Relaxed structures from a DFT study of Cl substituting for Si at the coincidence interface of Pnma NiSi(010) with Ta-terminated WC-type TaN(0001)

They can include metastable forms and reference structures, such as a clean host or a free molecule. Learned potentials proposed many of the starting structures, and made any amorphous part.

A periodic cell (ClN57Ni72Si71Ta76), relaxed in r2SCAN with the first 58 atoms held:
277
Lattice="5.1101 5.5699 0 -15.3303 11.1397 0 -0.7997 1.3897 23.2833" pbc="T T T"
Ni -5.706 10.782 0.133
Si 3.203 4.311 0.188
Ni 1.537 6.147 0.25
Si -11.714 9.911 0.244
Ni -13.407 11.469 0.21
Si -9.02 13.521 0.212
Ni -1.057 0.913 0.331
Si 0.641 2.353 0.281
Si -1.726 4.547 0.31
Si -9.802 7.371 0.289
Si -7.123 8.72 0.261
Ni -8.191 11.133 0.304
Ni -10.764 12.067 0.304
Ni -5.947 6.6 0.428
Ni -0.877 6.773 0.406
Si -4.217 8.342 0.368
Si -1.801 9.191 0.352
Ni -3.2 11.145 0.428
Ni -3.438 6.082 0.469
Si 0.846 8.458 0.471
N -1.903 2.437 19.924
N 2.139 5.364 19.903
N 0.242 7.666 19.917
N -12.416 11.509 19.925
N -9.488 11.824 19.906
N -6.497 12.125 19.926
N -14.309 13.854 19.919
N -11.359 14.149 19.904
N -8.415 14.457 19.9
N -10.294 16.795 19.917
N -3.801 4.75 19.964
N -0.84 5.051 19.951
N -5.695 7.109 19.98
N -2.747 7.384 19.996
N -10.554 9.184 19.959
N -7.588 9.476 19.951
N -4.634 9.766 19.971
N -1.7 10.045 20.001
N -3.565 12.411 19.983
Ta 1.862 7.042 21.324
Ta -7.904 11.197 21.326
Ta -9.766 13.466 21.331
Ta -0.34 1.745 21.382
Ta 0.819 4.392 21.363
Ta -4.139 6.348 21.449
Ta -1.116 6.737 21.421
Ta -5.986 8.781 21.414
Ta -0.087 9.301 21.376
Ta -4.951 11.445 21.409
Ta -12.706 13.131 21.354
Ta -6.839 13.784 21.362
Ta -11.604 15.769 21.408
Ta -8.736 16.132 21.385
Ta -2.147 4.115 21.474
Ta -7.13 6.185 21.466
Ta -8.928 8.512 21.467
Ta -3.072 9.076 21.471
Ta -10.824 10.837 21.452
Ni -10.8 14.219 1.74
Si -9.954 16.368 1.745
Si -7.14 12.461 1.815
Si -12.505 12.711 1.825
Ni -0.778 3.143 1.941
Ni 1.778 3.714 1.892
Si 0.141 5.336 1.925
Si 2.619 7.215 1.947
Si -9.844 10.75 1.917
Ni -8.217 14.822 1.86
Ni -10.767 8.619 1.968
Ni -3.253 3.898 2.141
Si -4.978 5.385 2.103
Si -7.456 6.957 2.128
Ni -5.752 8.607 2.128
Si -2.366 7.156 2.159
Ni -0.66 8.702 2.228
Ni -8.221 9.203 2.204
Si -4.845 10.793 2.188
Ni -3.192 9.305 2.259
Ni -0.759 0.935 3.443
Si 3.489 4.31 3.444
Si 0.931 2.433 3.538
Ni -13.494 11.395 3.502
Ni -10.907 12.097 3.486
Si -9.216 13.595 3.498
Ni 1.796 5.857 3.606
Si -11.788 9.899 3.568
Ni -8.35 11.41 3.632
Si -1.6 4.407 3.694
Ni -0.738 6.565 3.74
Si -9.297 7.981 3.728
Ni -3.319 5.882 3.814
Si 0.959 8.068 3.765
Si -6.687 9.85 3.812
Ni -5.851 12.061 3.767
Ni -5.871 6.541 3.878
Si -4.215 8.062 3.866
Si -1.602 9.941 3.867
Ni -3.312 11.39 3.874
Ni -10.862 14.203 5.143
Si -10.004 16.389 5.129
Ni -0.609 3.066 5.229
Ni 1.936 3.722 5.204
Si 2.826 7.129 5.222
Si -10.029 10.834 5.226
Si -12.533 12.678 5.154
Ni -8.319 14.877 5.212
Si 0.267 5.249 5.314
Ni -10.907 8.634 5.329
Si -7.48 12.697 5.314
Ni -3.171 3.752 5.396
Si -2.325 7.152 5.442
Ni -8.364 9.297 5.356
Si -4.884 5.262 5.508
Si -7.46 7.125 5.515
Ni -0.626 8.642 5.457
Ni -3.221 9.296 5.536
Si -4.943 10.796 5.492
Ni -5.783 8.627 5.581
Ni -0.692 0.959 6.811
Ni -13.509 11.435 6.83
Si 0.953 2.505 6.919
Ni 1.917 5.839 6.895
Ni -8.514 11.44 6.941
Ni -10.996 12.11 6.891
Si -9.33 13.656 6.884
Si -11.787 15.418 6.871
Si -1.479 4.347 6.968
Ni -0.645 6.529 7.015
Si -9.392 8.006 7.03
Si -11.835 9.902 6.964
Ni -3.217 5.808 7.067
Si 1.038 8.02 7.063
Si -6.899 9.913 7.128
Ni -3.322 11.379 7.103
Ni -5.964 12.087 7.108
Ni -5.838 6.494 7.234
Si -1.571 9.875 7.179
Si -4.147 8.029 7.267
Ni -8.346 14.943 8.539
Si -10.024 16.45 8.451
Ni -0.495 3.234 8.65
Ni -3.026 3.675 8.625
Ni 1.989 3.714 8.557
Si 2.991 7.042 8.58
Si -10.069 10.898 8.616
Si -12.56 12.647 8.562
Si -7.673 12.734 8.636
Ni -10.851 14.212 8.6
Si 0.489 5.416 8.702
Si -2.195 6.988 8.698
Ni -5.942 8.657 8.68
Ni -8.514 9.191 8.694
Si -4.925 10.831 8.718
Si -4.749 5.171 8.796
Si -7.59 7.085 8.801
Ni -11.047 8.634 8.784
Ni -0.506 8.562 8.787
Ni -3.085 9.353 8.8
Ni -13.673 11.491 10.184
Ni -5.907 6.471 10.295
Ni -3.023 5.449 10.417
Ni 2.243 5.621 10.403
Ni -11.121 12.147 10.364
Si 0.845 2.617 10.48
Si -9.751 7.652 10.479
Si -12.078 9.946 10.52
Ni -3.239 11.434 10.543
Ni -6.48 11.941 10.515
Si -12.092 14.582 10.495
Si -9.507 14.738 10.497
Ni -1.785 2.461 10.623
Si -0.925 4.622 10.583
Si 4.463 6.012 10.584
Ni 0.081 6.715 10.583
Si 1.148 8.794 10.647
Si -7.375 9.688 10.624
Si -1.46 9.944 10.611
Si -8.824 12.163 10.645
Ni -9.755 9.929 10.704
Ni -5.114 9.932 10.734
Ni -2.131 7.789 10.758
Cl -4.393 7.934 10.817
Ta -12.731 13.175 12.632
Ta 0.734 4.399 12.668
Ta 1.798 6.999 12.698
Ta -13.785 10.521 12.695
Ta -9.745 13.477 12.729
Ta -6.704 13.804 12.656
Ta -11.646 15.832 12.729
Ta -0.349 1.76 12.782
Ta -2.295 4.094 12.766
Ta -7.032 6.108 12.775
Ta -4.092 6.45 12.762
Ta -1.189 6.646 12.779
Ta -8.829 8.511 12.776
Ta -5.991 8.776 12.807
Ta -3.051 9.157 12.772
Ta -0.113 9.334 12.776
Ta -10.803 10.909 12.771
Ta -7.837 11.17 12.791
Ta -4.907 11.478 12.763
N -1.946 2.417 14.188
N 1.024 2.729 14.176
N -3.853 4.772 14.224
N -0.875 5.037 14.208
N 2.097 5.362 14.166
N -8.637 6.83 14.231
N -2.759 7.413 14.229
N 0.192 7.675 14.199
N -10.507 9.187 14.182
N -7.536 9.475 14.24
N -4.639 9.781 14.243
N -1.692 10.051 14.243
N -12.423 11.512 14.165
N -9.434 11.818 14.217
N -6.472 12.128 14.204
N -11.361 14.151 14.156
N -8.355 14.456 14.162
N -10.267 16.792 14.183
N -5.692 7.111 14.258
Ta -0.326 1.741 15.616
Ta -2.218 4.077 15.636
Ta 0.748 4.377 15.597
Ta -1.144 6.715 15.643
Ta 1.818 7.014 15.607
Ta -8.921 8.496 15.647
Ta -0.068 9.353 15.65
Ta -10.809 10.839 15.622
Ta -7.843 11.142 15.641
Ta -12.698 13.178 15.586
Ta -9.733 13.479 15.605
Ta -6.767 13.779 15.602
Ta -11.624 15.812 15.601
Ta -8.66 16.113 15.599
Ta -7.052 6.143 15.67
Ta -4.099 6.427 15.661
Ta -5.968 8.784 15.67
Ta -3.026 9.069 15.663
Ta -4.89 11.431 15.653
N 2.098 5.353 17.043
N -12.424 11.518 17.046
N -14.304 13.863 17.044
N -11.351 14.155 17.037
N -8.386 14.457 17.042
N -10.271 16.789 17.047
N -1.936 2.426 17.061
N -3.825 4.764 17.094
N -0.863 5.057 17.075
N -5.702 7.113 17.111
N -2.751 7.405 17.104
N 0.21 7.697 17.077
N -10.54 9.181 17.067
N -7.579 9.47 17.091
N -4.621 9.76 17.104
N -1.674 10.044 17.111
N -9.465 11.816 17.059
N -6.501 12.119 17.071
N -3.545 12.405 17.102
Ta -0.325 1.745 18.495
Ta -2.205 4.084 18.532
Ta 0.755 4.379 18.496
Ta -1.135 6.716 18.531
Ta 1.832 7.016 18.489
Ta -8.933 8.497 18.541
Ta -5.976 8.78 18.547
Ta -0.059 9.354 18.532
Ta -10.821 10.835 18.515
Ta -7.859 11.133 18.503
Ta -4.899 11.426 18.537
Ta -12.701 13.177 18.483
Ta -9.746 13.477 18.479
Ta -6.783 13.777 18.503
Ta -11.624 15.816 18.49
Ta -8.666 16.112 18.493
Ta -7.054 6.139 18.562
Ta -4.094 6.423 18.556
Ta -3.018 9.065 18.563

A slab (ClN57Ni72Si71Ta76), relaxed in r2SCAN with the first 58 atoms held:
277
Lattice="5.1101 5.5699 0 -15.3303 11.1397 0 0 0 34.4" pbc="T T F"
N -0.074 0.085 13.691
N -1.903 2.437 13.698
N 1.021 2.714 13.693
N -3.801 4.75 13.738
N -0.84 5.051 13.725
N 2.139 5.364 13.677
N 0.242 7.666 13.691
N -10.554 9.184 13.733
N -7.588 9.476 13.725
N -4.634 9.766 13.745
N -12.416 11.509 13.699
N -9.488 11.824 13.68
N -6.497 12.125 13.7
N -11.359 14.149 13.678
N -8.415 14.457 13.674
N -8.675 6.841 13.757
N -5.695 7.109 13.754
N -2.747 7.384 13.77
N -1.7 10.045 13.775
Ta 0.819 4.392 15.137
Ta 1.862 7.042 15.098
Ta -7.904 11.197 15.1
Ta -12.706 13.131 15.128
Ta -9.766 13.466 15.105
Ta -6.839 13.784 15.136
Ta -0.34 1.745 15.156
Ta -2.147 4.115 15.248
Ta 3.726 4.629 15.182
Ta -7.13 6.185 15.24
Ta -4.139 6.348 15.224
Ta -1.116 6.737 15.195
Ta -8.928 8.512 15.241
Ta -5.986 8.781 15.188
Ta -3.072 9.076 15.245
Ta -0.087 9.301 15.15
Ta -13.846 10.562 15.159
Ta -10.824 10.837 15.226
Ta -4.951 11.445 15.183
Si 2.403 5.701 17.246
Ni -6.505 12.171 17.19
Ni 1.123 1.718 17.268
Si -0.159 3.743 17.339
Ni 0.737 7.537 17.307
Si -10.601 8.76 17.346
Si -7.922 10.109 17.319
Si -12.514 11.301 17.301
Si -9.82 14.911 17.269
Ni -1.857 2.303 17.388
Si -2.525 5.937 17.367
Si -5.017 9.732 17.426
Si -2.6 10.581 17.409
Ni -8.991 12.522 17.361
Ni -11.563 13.456 17.361
Si -5.064 4.278 17.529
Ni -9.11 6.964 17.486
Ni -4.237 7.472 17.526
Ni -6.747 7.99 17.485
Ni -1.676 8.162 17.463
Cl 1.085 2.715 4.687
Ta -0.377 1.714 6.493
Ta -5.168 3.805 6.536
Ta -2.237 4.114 6.527
Ta 0.741 4.45 6.497
Ta 3.735 4.688 6.514
Ta -7.039 6.141 6.546
Ta -4.084 6.444 6.543
Ta -1.124 6.733 6.533
Ta 1.83 7.03 6.524
Ta -8.909 8.476 6.531
Ta -5.956 8.773 6.543
Ta -3.002 9.076 6.544
Ta -13.761 10.495 6.507
Ta -10.793 10.815 6.513
Ta -7.831 11.108 6.521
Ta -4.878 11.407 6.537
Ta -12.63 13.14 6.489
Ta -9.727 13.453 6.506
Ta -6.759 13.746 6.514
N 1.023 2.721 7.924
N -0.058 0.075 7.966
N -1.941 2.434 7.979
N -3.817 4.779 8.005
N -0.866 5.079 7.987
N 2.095 5.368 7.974
N -8.651 6.821 8.009
N -5.697 7.117 8.017
N -2.746 7.418 8.012
N 0.209 7.714 7.999
N -10.53 9.161 7.987
N -7.573 9.456 8.002
N -4.618 9.753 8.013
N -1.666 10.053 8.017
N -12.412 11.502 7.967
N -9.456 11.799 7.98
N -6.496 12.094 7.993
N -11.337 14.143 7.965
N -8.38 14.443 7.973
Ta -0.329 1.746 9.37
Ta -5.174 3.8 9.417
Ta -2.212 4.092 9.402
Ta 0.745 4.382 9.375
Ta 3.699 4.673 9.379
Ta -7.053 6.141 9.429
Ta -4.096 6.437 9.426
Ta -1.14 6.732 9.412
Ta 1.818 7.024 9.394
Ta -8.933 8.483 9.412
Ta -5.976 8.778 9.423
Ta -3.021 9.074 9.429
Ta -13.778 10.539 9.378
Ta -10.816 10.828 9.391
Ta -7.857 11.122 9.398
Ta -4.899 11.416 9.416
Ta -12.702 13.174 9.368
Ta -9.741 13.466 9.38
Ta -6.781 13.761 9.392
N -0.056 0.084 10.821
N -1.931 2.433 10.833
N 1.02 2.722 10.815
N -0.862 5.066 10.849
N 2.097 5.357 10.823
N -10.543 9.172 10.846
N -12.427 11.514 10.826
N -9.472 11.805 10.833
N -6.507 12.104 10.845
N -11.355 14.153 10.818
N -8.393 14.45 10.824
N -3.819 4.772 10.867
N -8.66 6.827 10.873
N -5.705 7.115 10.879
N -2.748 7.41 10.877
N 0.211 7.705 10.852
N -7.586 9.46 10.858
N -4.626 9.755 10.874
N -1.673 10.049 10.883
Ta -0.326 1.746 12.266
Ta -5.168 3.788 12.304
Ta -2.205 4.087 12.304
Ta 0.754 4.38 12.271
Ta 3.705 4.676 12.266
Ta -7.055 6.139 12.332
Ta -4.093 6.426 12.327
Ta -1.135 6.72 12.304
Ta 1.833 7.02 12.265
Ta -8.935 8.492 12.312
Ta -5.978 8.777 12.314
Ta -3.019 9.066 12.333
Ta -13.778 10.54 12.269
Ta -10.823 10.83 12.289
Ta -7.861 11.127 12.273
Ta -4.901 11.421 12.306
Ta -12.703 13.176 12.259
Ta -9.749 13.473 12.254
Ta -6.785 13.772 12.28
Si -0.545 1.06 18.811
Ni 3.728 4.479 18.807
Si -7.911 13.857 18.848
Si 2.023 2.979 18.875
Ni -14.127 10.662 18.908
Si -3.3 3.022 19.018
Ni -1.588 4.531 19.008
Ni 0.967 5.112 18.958
Si -0.67 6.732 18.998
Ni -11.55 10.019 19.027
Si -10.636 12.155 18.976
Ni -4.057 5.271 19.219
Si -5.767 6.766 19.16
Si -8.238 8.353 19.185
Si -3.158 8.518 19.228
Ni -6.534 9.996 19.182
Si -5.614 12.181 19.236
Ni -1.457 10.074 19.286
Ni -9.001 10.615 19.253
Ni -3.973 10.678 19.326
Ni 1.04 1.67 20.545
Ni -1.574 2.332 20.526
Si 2.678 5.705 20.52
Ni -11.695 13.518 20.54
Si -10 15.01 20.547
Si 0.106 3.839 20.614
Si -12.566 11.33 20.6
Ni 0.977 7.242 20.691
Ni -9.121 12.829 20.668
Si -2.411 5.761 20.79
Ni -1.551 7.93 20.834
Si -10.055 9.381 20.771
Si -7.457 11.277 20.833
Ni -6.619 13.474 20.806
Si -4.976 3.878 20.854
Si -7.492 5.736 20.939
Ni -9.192 7.214 20.927
Ni -4.114 7.249 20.905
Ni -6.656 7.91 20.938
Si -4.991 9.423 20.914
Si -0.568 1.089 22.199
Si 2.001 2.936 22.213
Ni 3.679 4.465 22.197
Ni -14.192 10.747 22.23
Si -3.119 2.923 22.328
Ni 1.106 5.113 22.28
Ni -11.657 10.071 22.345
Si -10.783 12.275 22.277
Si -8.237 14.141 22.328
Ni -1.438 4.437 22.359
Si -0.578 6.626 22.431
Ni -9.118 10.727 22.385
Ni -4.001 5.114 22.507
Si -5.706 12.199 22.518
Si -5.693 6.628 22.589
Si -8.245 8.535 22.554
Si -3.122 8.496 22.556
Ni -6.559 10.024 22.575
Ni -1.446 10.008 22.581
Ni -4.012 10.681 22.585
Ni 1.047 1.695 23.906
Ni -1.493 2.326 23.905
Si 2.736 5.692 23.892
Ni -11.763 13.551 23.922
Si -10.042 15.069 23.893
Si 0.205 3.834 23.991
Ni 1.061 7.194 23.996
Si -12.568 11.375 23.974
Ni -9.208 12.893 23.973
Si -2.378 5.67 24.126
Si -10.142 9.494 24.062
Si -7.577 11.347 24.142
Ni -6.682 13.544 24.09
Si -4.918 3.815 24.198
Ni -4.061 7.192 24.201
Ni -9.241 7.251 24.165
Ni -1.488 7.856 24.189
Si -7.546 5.707 24.271
Ni -6.662 7.891 24.264
Si -4.994 9.414 24.263
Si -0.605 1.076 25.545
Ni 3.724 4.447 25.492
Ni -14.174 10.792 25.514
Si -2.959 2.798 25.636
Ni -1.352 4.387 25.617
Ni 1.247 5.043 25.573
Ni -9.196 10.773 25.668
Si -10.718 12.493 25.651
Si -8.293 14.235 25.659
Si 1.916 2.852 25.8
Si -0.395 6.498 25.788
Si -3.119 8.551 25.782
Si -8.378 8.658 25.758
Ni -6.648 10.084 25.817
Ni -11.701 10.221 25.776
Si -5.794 12.25 25.777
Ni -3.956 5.03 25.883
Si -5.647 6.537 25.887
Ni -1.394 9.987 25.901
Ni -4.079 10.729 25.901
Ni -1.487 7.757 27.232
Ni -6.776 7.944 27.163
Ni 0.746 1.319 27.337
Ni 1.382 6.982 27.254
Ni -4.013 7.215 27.295
Ni -9.351 7.407 27.297
Ni -6.863 13.561 27.301
Ni -11.639 13.821 27.298
Si 2.591 5.013 27.434
Si -2.231 5.713 27.387
Si -12.548 11.666 27.363
Si -7.614 5.965 27.52
Si 0.193 9.095 27.451
Si -10.198 9.464 27.477
Si -10.254 15.85 27.478
Si -5.097 9.243 27.608
Si -8.005 11.493 27.576
Ni -2.757 3.646 27.719
Ni -10.297 11.674 27.749
Si -1.432 1.891 27.764
Si -9.237 13.69 27.845
Ni -2.963 9.477 27.904
Ni -5.858 11.273 27.862

A slab (ClN57Ni72Si71Ta76), relaxed in r2SCAN with the first 58 atoms held:
277
Lattice="5.1101 5.5699 0 -15.3303 11.1397 0 0 0 34.4" pbc="T T F"
N -0.074 0.085 13.691
N -1.903 2.437 13.698
N 1.021 2.714 13.693
N -3.801 4.75 13.738
N -0.84 5.051 13.725
N 2.139 5.364 13.677
N 0.242 7.666 13.691
N -10.554 9.184 13.733
N -7.588 9.476 13.725
N -4.634 9.766 13.745
N -12.416 11.509 13.699
N -9.488 11.824 13.68
N -6.497 12.125 13.7
N -11.359 14.149 13.678
N -8.415 14.457 13.674
N -8.675 6.841 13.757
N -5.695 7.109 13.754
N -2.747 7.384 13.77
N -1.7 10.045 13.775
Ta 0.819 4.392 15.137
Ta 1.862 7.042 15.098
Ta -7.904 11.197 15.1
Ta -12.706 13.131 15.128
Ta -9.766 13.466 15.105
Ta -6.839 13.784 15.136
Ta -0.34 1.745 15.156
Ta -2.147 4.115 15.248
Ta 3.726 4.629 15.182
Ta -7.13 6.185 15.24
Ta -4.139 6.348 15.224
Ta -1.116 6.737 15.195
Ta -8.928 8.512 15.241
Ta -5.986 8.781 15.188
Ta -3.072 9.076 15.245
Ta -0.087 9.301 15.15
Ta -13.846 10.562 15.159
Ta -10.824 10.837 15.226
Ta -4.951 11.445 15.183
Si 2.403 5.701 17.246
Ni -6.505 12.171 17.19
Ni 1.123 1.718 17.268
Si -0.159 3.743 17.339
Ni 0.737 7.537 17.307
Si -10.601 8.76 17.346
Si -7.922 10.109 17.319
Si -12.514 11.301 17.301
Si -9.82 14.911 17.269
Ni -1.857 2.303 17.388
Si -2.525 5.937 17.367
Si -5.017 9.732 17.426
Si -2.6 10.581 17.409
Ni -8.991 12.522 17.361
Ni -11.563 13.456 17.361
Si -5.064 4.278 17.529
Ni -9.11 6.964 17.486
Ni -4.237 7.472 17.526
Ni -6.747 7.99 17.485
Ni -1.676 8.162 17.463
Ta -0.317 1.745 6.504
Ta -5.16 3.797 6.535
Ta -2.203 4.093 6.522
Ta 0.757 4.385 6.508
Ta 3.72 4.674 6.5
Ta -7.036 6.136 6.544
Ta -4.082 6.434 6.542
Ta -1.127 6.73 6.529
Ta 1.832 7.024 6.513
Ta -8.913 8.476 6.529
Ta -5.958 8.771 6.54
Ta -3.004 9.069 6.544
Ta -13.758 10.533 6.501
Ta -10.796 10.822 6.509
Ta -7.837 11.114 6.519
Ta -4.88 11.408 6.535
Ta -12.685 13.173 6.5
Ta -9.722 13.462 6.502
Ta -6.761 13.753 6.514
N -0.048 0.083 7.969
N -1.935 2.432 7.981
N 1.026 2.723 7.971
N -3.819 4.775 8.005
N -0.861 5.069 7.99
N 2.1 5.362 7.974
N -8.652 6.82 8.007
N -5.698 7.114 8.014
N -2.743 7.412 8.011
N 0.214 7.707 7.996
N -10.532 9.165 7.986
N -7.575 9.456 7.999
N -4.619 9.752 8.011
N -1.666 10.049 8.014
N -12.418 11.513 7.971
N -9.458 11.803 7.977
N -6.498 12.096 7.99
N -11.344 14.153 7.967
N -8.382 14.444 7.972
Ta -0.329 1.746 9.38
Ta -5.173 3.797 9.415
Ta -2.214 4.091 9.402
Ta 0.746 4.385 9.385
Ta 3.705 4.677 9.376
Ta -7.054 6.139 9.427
Ta -4.097 6.434 9.424
Ta -1.139 6.729 9.409
Ta 1.821 7.023 9.388
Ta -8.934 8.484 9.41
Ta -5.976 8.777 9.42
Ta -3.021 9.071 9.427
Ta -13.776 10.539 9.378
Ta -10.817 10.83 9.388
Ta -7.858 11.123 9.395
Ta -4.899 11.416 9.414
Ta -12.701 13.177 9.376
Ta -9.742 13.469 9.376
Ta -6.782 13.762 9.39
N -0.055 0.083 10.825
N -1.933 2.433 10.835
N 1.021 2.723 10.825
N 2.099 5.359 10.825
N -10.544 9.173 10.845
N -12.426 11.514 10.828
N -9.472 11.806 10.831
N -6.507 12.104 10.843
N -11.352 14.155 10.82
N -8.393 14.45 10.824
N -3.821 4.771 10.867
N -0.863 5.066 10.851
N -8.66 6.827 10.871
N -5.705 7.114 10.878
N -2.748 7.409 10.877
N 0.211 7.704 10.851
N -7.586 9.46 10.856
N -4.627 9.754 10.873
N -1.673 10.048 10.881
Ta -0.326 1.746 12.269
Ta -5.168 3.787 12.303
Ta -2.205 4.087 12.304
Ta 0.755 4.381 12.273
Ta 3.706 4.676 12.267
Ta -7.055 6.138 12.331
Ta -4.094 6.426 12.326
Ta -1.135 6.72 12.303
Ta 1.833 7.02 12.264
Ta -8.935 8.492 12.311
Ta -5.978 8.777 12.313
Ta -3.019 9.066 12.332
Ta -13.778 10.54 12.27
Ta -10.822 10.831 12.289
Ta -7.861 11.127 12.272
Ta -4.901 11.421 12.305
Ta -12.703 13.176 12.261
Ta -9.748 13.473 12.254
Ta -6.784 13.772 12.279
Si -0.543 1.05 18.803
Ni 3.731 4.47 18.806
Si 2.026 2.97 18.878
Ni -14.126 10.648 18.913
Si -7.943 13.864 18.871
Si -3.296 3.031 19.009
Ni -1.584 4.532 19.003
Ni 0.972 5.107 18.954
Si -0.664 6.729 18.988
Ni -11.557 10.012 19.03
Si -10.64 12.146 18.978
Ni -4.056 5.283 19.208
Si -5.772 6.774 19.161
Si -8.242 8.353 19.19
Si -3.164 8.541 19.216
Ni -6.541 10.009 19.184
Si -5.625 12.199 19.244
Ni -1.457 10.086 19.286
Ni -9.008 10.608 19.261
Ni -3.98 10.697 19.325
Ni 1.035 1.651 20.542
Ni -1.573 2.323 20.516
Si 2.687 5.696 20.512
Ni -11.7 13.499 20.545
Si 0.109 3.825 20.594
Si -12.579 11.302 20.619
Si -10.004 14.995 20.556
Ni 0.988 7.245 20.671
Ni -9.137 12.815 20.687
Si -4.96 3.883 20.838
Si -2.408 5.784 20.767
Ni -1.544 7.946 20.812
Si -10.074 9.386 20.788
Ni -6.639 13.476 20.822
Si -7.494 5.756 20.934
Ni -9.198 7.225 20.941
Ni -4.112 7.269 20.886
Ni -6.652 7.927 20.942
Si -4.993 9.447 20.918
Si -7.464 11.275 20.851
Si -0.586 1.06 22.187
Si 1.995 2.931 22.194
Ni 3.678 4.45 22.2
Ni 1.114 5.116 22.248
Si -3.109 2.927 22.313
Ni -1.433 4.443 22.315
Ni -14.219 10.713 22.262
Si -10.802 12.246 22.29
Si -0.556 6.638 22.393
Ni -11.69 10.044 22.374
Ni -9.129 10.722 22.413
Si -8.272 14.107 22.376
Ni -3.984 5.131 22.482
Si -3.117 8.527 22.525
Si -5.714 12.223 22.546
Si -5.676 6.641 22.578
Si -8.233 8.537 22.565
Ni -6.554 10.038 22.595
Ni -1.426 10.027 22.557
Ni -4.005 10.699 22.589
Ni 1.008 1.682 23.865
Ni -1.489 2.306 23.889
Si 0.173 3.849 23.932
Si 2.724 5.658 23.915
Ni -11.788 13.524 23.893
Ni 1.079 7.207 23.981
Si -12.657 11.309 24.01
Si -10.089 15.073 23.993
Si -2.348 5.726 24.06
Ni -1.464 7.913 24.119
Si -10.156 9.467 24.075
Ni -9.251 12.883 24.051
Ni -6.715 13.538 24.143
Si -4.878 3.844 24.178
Ni -9.204 7.241 24.171
Ni -4.033 7.222 24.186
Si -7.592 11.354 24.159
Si -7.495 5.697 24.283
Ni -6.627 7.886 24.262
Si -4.951 9.415 24.269
Si -0.609 0.984 25.54
Si -2.9 2.824 25.608
Si 1.907 2.868 25.621
Ni 3.615 4.419 25.56
Ni -1.335 4.477 25.597
Ni 1.152 5.072 25.582
Ni -14.191 10.754 25.637
Si -10.892 12.352 25.599
Ni -9.218 10.774 25.668
Si -5.739 12.202 25.741
Si -0.417 6.63 25.754
Si -3.025 8.55 25.786
Si -8.358 8.66 25.762
Ni -11.734 10.133 25.783
Ni -6.617 10.061 25.767
Si -8.384 14.187 25.797
Ni -3.872 5.04 25.876
Si -5.584 6.553 25.888
Ni -1.292 9.987 25.925
Ni -4.029 10.726 25.902
Ni 0.788 1.625 27.195
Ni 1.445 7.037 27.218
Ni -6.732 7.962 27.155
Ni -6.73 13.513 27.203
Ni -3.976 7.258 27.302
Ni -9.305 7.368 27.292
Ni -1.379 7.813 27.345
Ni -11.896 13.668 27.291
Si 0.07 3.765 27.375
Si -2.228 5.791 27.423
Si -12.717 11.51 27.393
Si -4.697 3.525 27.463
Si -7.532 5.968 27.49
Si -10.148 9.439 27.471
Si 2.408 4.76 27.569
Si -5.077 9.288 27.609
Si -8.142 11.657 27.553
Ni -2.396 3.605 27.699
Ni -10.442 11.624 27.703
Si -1.442 1.503 27.82
Ni -5.986 11.272 27.82
Si -9.681 13.776 27.781
Ni -2.936 9.497 27.883
Cl -8.989 14.832 29.448
